* galena (lead sulphide) (space group Fm-3m), Mn dopant on a Pb site: r2SCAN+rVV10 closest manganese–sulfur distance, charge state 0 2.54 Å, Mn off-site displacement, q = 0 0.37 Å